Computed values

Crystal  System  lab value  Functional  Surface energy [J/m²]
face-centered cubic In  (001) slab, 9.2 Å slab  In (I4/mmm): mean surface energy 0.63 J/m² (generally measured just below the melting point)  r2SCAN+D4  0.46